Simulation summary

Within DFT (r2SCAN), Na2Ca4ZrNbSi4O17F in P21 is found to have a splitting of the top two valence bands of 0.00 eV. Pb(N3)Br in Pnma was studied in DFT (r2SCAN), where its splitting of the top two valence bands equals 0.00 eV. Tl5At2F3 in C2/m was studied in r²SCAN+rVV10, where its splitting of the top two valence bands equals 0.48 eV. Within r²SCAN+rVV10, KAgTiBr6 in P-31c is found to have a splitting of the top two valence bands of 0.00 eV. Ca6AsN2I3 in C2/m was studied in r²SCAN+rVV10, where its splitting of the top two valence bands equals 0.00 eV. silver yttrium molybdate (YAgMo2O8) in P-1 was studied in DFT (r2SCAN), where its splitting of the top two valence bands equals 0.74 eV. Within DFT (r2SCAN), RbH3Te in Pnnm is found to have a splitting of the top two valence bands of 0.00 eV. Ba5V3O12F in P63/m was studied in DFT (r2SCAN), where its splitting of the top two valence bands equals 0.00 eV.